Computed values

Task: estimate the DFT-r2SCAN result for monoclinic Ag2CdSiSeTe3 (No. 8).
Answer: volume 30.0 Å^3/atom

Q: What does TM give for BeHg3S2Se2 (Fmm2) (-1% biaxial strain in the (001) plane)?
A: The volume is 23.6 Å^3/atom.

Q: What does optPBE-vdW give for YSe2 (P4/nmm)?
A: The volume is 23.4 Å^3/atom.

Task: estimate the PET-OMat-S (machine-learned potential) result for tetragonal LaOs2Al2B (No. 123).
Answer: volume 17.0 Å^3/atom